Simulation summary

Compound & Symmetry & Case & Functional & Remark & Result \\
\hline
amorphous In-Zn-O with In:Zn = 1:2 & - & O atom (bonded to 2 In and 2 Zn; 3.92 Å from the defect) at an O vacancy holding two H (charge +2; as one H on metal and a hydroxyl; the missing O was bonded to 2 In and 2 Zn; nearest metals Zn at 1.9 Å, In at 2.4 Å, Zn at 2.7 Å, In at 2.7 Å and Zn at 3.1 Å) & LAK on r2SCAN geometries & such values missed their lab check; a learned potential made the glass & ¹⁷O NMR quadrupolar coupling parameter C_Q 0.89 MHz \\
Ni(EtCp)2 adsorbed on Ni/Si-terminated NiSi(111) precovered with 5.2 Cl per nm² & - & 1.54 nm² surface supercell & rev-vdW-DF2 & this method missed its lab check on clean surfaces; the layer rearranges into a higher form than its reference, and a lower one may exist; the search may have missed a lower arrangement of the layer & adsorption energy (negative values indicate binding) -1.42 eV; ΔE$_{ads}$ relative to the clean surface (positive = weaker adsorption) 0.73 eV \\
isolated Ag adatom on Ir(110) & - & - & r2SCAN+rVV10 & this method missed its lab check on metal adatoms; the program warned about an electronic state; the slab's magnetism may be an artefact & adsorption energy relative to the free atom (negative = bound) -3.483 eV \\
bilayer of GaSe-type GaInTe2 (Te-Ga-In-Te from the bottom) in AbbA CaaC stacking & - & anion positions in capital letters, lowest atomic plane first & LDA & not checked against measurements & calculated bandgap energy 0.76 eV \\
B-O bond breaking by aqueous H$_3$PO$_4$ etchant in a BF$_2$-OSi(OH)$_3$ cluster model of BSG (borosilicate glass) & - & extra explicit waters: 3, etchant: 1 M, mechanism: associative & PBE0-D3(BJ)/SMD//B3LYP-D4 & this method missed its lab check & relative Gibbs energy of the intermediate adduct (25 °C, separated reactants taken as zero) -36.8 kJ mol⁻¹ \\
gaseous ZnCl(dmp) & - & name: chloro(3-dimethylaminopropyl)zinc & binary-encounter-Bethe (BEB) theory on G0W0 levels//ωB97X-D3(BJ) & this method missed its lab check & peak value of the total electron ionisation cross-section Q$_{ion}$ 22.5 Å² \\
Si(100)-(2×1) with one NH$_2$ and one H per dimer, all NH$_2$ on the same side of the dimer row & - & reaction N-H* + HfCl4 → N-HfCl3* + HCl (first ligand exchange), surface cell area 1.18 nm² & r2SCAN+rVV10 & this method missed its lab check on barriers; a higher saddle may lie on the way; the path ends above the lowest product, and the step's own rise may be far lower & energetic span δE, max(E$_j$ − E$_i$) with state j after state i, desorption included 2.28 eV \\
zincite (zinc oxide) & - & Ag–N defect pair (AgZn–NO), ground-state configuration in each charge state & DD-r2SCAN & not checked against measurements & lowest principal value of the force dipole tensor at defect charge q = -1, Fermi level at the top of the valence band (positive when it dilates the crystal) 6.1 eV; middle principal elastic dipole moment at charge -1, Fermi level at VBM (sign convention: positive expands the crystal) 8.5 eV; P$_{max}$(q = -1, E$_F$ = E$_{VBM}$), largest eigenvalue of the elastic dipole tensor (positive = expansion) 8.5 eV \\
fluorinated ($\bar{1}$11) face of monoclinic-phase HfO$_2$ carrying 18.3 fluorine atoms per square nanometer & - & F atom (bonded to C, and to Hf of the surface) of intact adsorbed hexafluorobutadiene, surface concentration Γ = 0.76 nm⁻² & HSE06 ΔSCF on r2SCAN+rVV10 geometries & not checked against measurements; the surface is metastable, as it has a lower form & shift in fluorine 1s binding energy from that of fluorine bonded to carbon at a distance of 1.35 Å in C$_4$F$_6$ vapour -0.22 eV \\
La$_2$O$_3$(0001) (hexagonal, bare surface) & - & ligand transfer O* + Hhfac → O-H* + hfac*, which hands hfac to a top La atom (originally bonded to 6 O), surface unit cell of 1.20 nm² & HSE06-D3(BJ)//r2SCAN+rVV10 & not checked against measurements & reaction energy referenced to the separated reactants -2.42 eV \\
amorphous Ga-Zn-O with Ga:Zn = 1:5 & - & Zn atom (with a share of the trapped electrons; neighbours O at 1.99, 2.05 and 2.10 Å; nearest metal Zn at 2.61 Å; 1.9 Å from the defect) at an O vacancy holding one H (charge -1; as H on metal; the missing O was bonded to 4 Zn; nearest metals Zn at 1.9 Å, Zn at 2.0 Å, Zn at 2.1 Å, Zn at 2.2 Å and Zn at 3.4 Å) & r2SCAN & a learned potential made the glass; it may ionize in a larger cell; metals trap two of the electrons, and in HSE06 such forms are almost never as stable as charge +1 & change in atomic-sphere s occupancy Δn$_s$ (same atom, with the defect minus without) 0.05 \\
bixbyite yttrium oxide & - & Al$_{i}$ migration, path: the lowest for long-range travel, charge +1 & PBEsol & a rival form or path lies close; not checked against measurements & lowest eigenvalue of the saddle-point elastic dipole tensor relative to the orientation-averaged ground state (positive for lattice expansion) -1.3 eV; ΔP$_2$ (ΔP$_1$ ≤ ΔP$_2$ ≤ ΔP$_3$), principal values of the saddle-point elastic dipole minus the orientation-averaged ground-state dipole, positive = expansive 3.8 eV; largest eigenvalue of ΔP$_{ij}$ = P$_{ij}$(saddle) − ⟨P$_{ij}$(ground state)⟩ averaged over orientations (positive for lattice expansion) 14.6 eV \\
O-site F dopant in amorphous InGaZnO (In/Ga/Zn = 1/2/1) & - & where the host O had bonds of 1.99, 2.16, 2.18 and 2.23 Å to Zn, In, Ga and In, respectively & HSE06 (relaxed in HSE06) & a learned potential made the glass; not checked against measurements; one site in one model & Fermi level, counted upwards from the conduction band minimum, at which the ion takes two electrons and parts into a neutral O vacancy and a distant ion (charge +1) 0.28 eV \\
MoOF$_4$* → MoF$_4$* + O* on Mo(110) precovered with 14.3 Zn/nm² & - & 1.12 nm² surface supercell & rev-vdW-DF2 & this method missed its lab check on clean surfaces' barriers; DFT didn't follow the whole path & reaction barrier measured from the adsorbed reactant 1.70 eV; transition-state energy relative to the gas-phase reactant 0.49 eV \\
monoclinic zirconia & P2$_1$/c & Mn substitutional on Zr (MnZr), charge -2, spin 5/2, about C1 symmetry, nucleus: Zr with 7 O at 1.97 to 2.33 Å, 3.85 Å from the atom with the most spin & r2SCAN on HSE06 geometries & hardly checked against measurements for such a metal; the isotropic part is numerically unsure by about 3 MHz; the isotropic part lacks core polarization; in a test radical the isotropic part was over 25% off the all-electron value & isotropic hyperfine parameter a for zirconium-91 -1.08 MHz \\
Cu(111) (clean surface) & - & surface Cu atom (bonded to 9 Cu, and to O of the adsorbate; 0.2 Å above the adsorbate-free surface's top heavy atom; one of 2 alike) beside intact adsorbed Hf(OtBu)4, surface concentration Γ = 0.67 nm⁻² & r2SCAN ΔSCF on r2SCAN+rVV10 geometries & its lab check passed, but had no case like this & BE(Cu 2p3/2) relative to the Fermi edge with single-line experimental calibration 932.39 eV; XPS chemical shift of Cu 2p3/2 from the substrate component -0.42 eV; initial-state Cu 2p3/2 chemical shift referenced to the substrate signal -0.32 eV; final-state contribution to the Cu 2p3/2 core-level shift relative to the substrate peak -0.10 eV \\
the reaction SiH2I2* → SiHI2* + H* on Ni-terminated δ-Ni2Si(100) (axes b < a < c) precovered with 22.9 Ni per nm² & - & 1.05 nm² cell & harmonic transition-state theory on r2SCAN+rVV10//rev-vdW-DF2 & the same calculation in rev-vdW-DF2 missed its lab check on clean surfaces' barriers; may include the slab's own magnetism; the saddle is mainly another motion than the bond's breaking; further bonds break past the saddle & log10 of the reactive sticking coefficient at 300 °C 0.0 \\
NH$_3$-assisted Si(NHSiH$_3$)(NH$_2$)$_2$-NH$_2$ + H2O reaction (aqueous Si–N cleavage, silicon nitride cluster model) & - & extra explicit waters: 3, etchant: 1 M, mechanism: associative & LC-ωPBE-D3(BJ)/SMD//B3LYP-D4 & this method missed its lab check; the change with temperature is unreliable; ωB97M-V's Si-N barriers are far below those from measured etch rates & common logarithm of the transition-state theory (TST) rate per bond per second in 1 molar etchant at 80 °C 1.3 \\
bare AlN(10$\bar{1}$0) surface & - & surface Al atom (bonded to 3 N, and to C of the adsorbate; level with the adsorbate-free surface's top heavy atom) beside intact adsorbed GaEt3, surface concentration Γ = 1.08 nm⁻² & HSE06 ΔSCF on r2SCAN+rVV10 geometries & its lab check passed, but had no case like this; at best metastable, as a reacted form is lower & XPS chemical shift of Al 2p3/2 from the substrate component 0.61 eV \\
the aqueous cleavage of the Si-P bond of SiH2(OH)-PH2 (a cluster model of phosphorus-doped silicon) by F⁻ with NH4⁺ & - & 3 further explicit waters, etchant at 1 mol/L, its parts already together, associative path & PBE0-D3(BJ)/SMD//B3LYP-D4 & this method missed its lab check & Gibbs energy of activation at 25 °C taken as the largest increase from the reactants or any preceding minimum 45.3 kJ mol⁻¹; log10 of the pseudo-first-order Eyring rate constant per bond in s⁻¹ at 25 °C and 1 mol/L preassociated etchant 4.9 \\
reaction Ru(acac)2(CO)$_2$* → Ru(acac)(CO)$_2$* + acac* on Ru(10$\bar{1}$5) precovered with 10.6 B per nm² & - & 1.69 nm² cell, acac: acetylacetonate & harmonic transition-state theory on RPBE//rev-vdW-DF2 & the barrier may be too high, as the path starts above the reactants' lowest state; the surface itself rearranges; the search may have missed a lower arrangement of the layer; DFT didn't follow the whole path; may be too fast, as any rise to the separated fragments isn't counted & log10 of the reactive sticking coefficient at 300 °C -17.2 \\
CH$_3$CHCH$_2$* → CH$_2$CHCH$_2$* + H* on Si-terminated IrSi(011) (b < a < c) with 5.1 Cl nm⁻² preadsorbed & - & 1.57 nm² surface supercell & harmonic transition-state theory on rev-vdW-DF2 & this method missed its lab check on clean surfaces' barriers; the layer rearranges into a higher form than its reference, and a lower one may exist & log10 of the rate constant of the forward reaction in s⁻¹ at 200 °C 9.4; log10 of the rate constant of the forward reaction in s⁻¹ at 300 °C 10.1; log10 of the rate constant of the forward reaction in s⁻¹ at 400 °C 10.5; log10 k$_b$ (s⁻¹ per site, unit coverages) at 300 °C 9.1 \\
reaction Rh(cyclo[CH2CH2CHCHCH2CHCHCH])(acac)* → Rh(acac)* + cyclo[CH2CH2CHCHCH2CHCHCH]* on Rh(211) & - & acac: acetylacetonate & harmonic transition-state theory on RPBE//rev-vdW-DF2 & an adsorbate's ring lies on the surface, and has nearly left its metal & log10 of the rate constant of the forward reaction in s⁻¹ at 200 °C 7.9; log10 of the rate constant of the forward reaction in s⁻¹ at 300 °C 8.8; log10 of the rate constant of the forward reaction in s⁻¹ at 400 °C 9.3 \\
elementary step RuF5* → RuF4* + F* on the Al termination of RuAl(100) at 14.9 nm⁻² H precoverage & - & 1.07 nm² cell & rev-vdW-DF2 & this method missed its lab check on clean surfaces' barriers; the layer rearranges into a higher form than its reference, and a lower one may exist; the clean surface's value is doubtful & coverage-induced shift of the transition-state energy from its clean-surface value, both relative to the gas phase -0.28 eV \\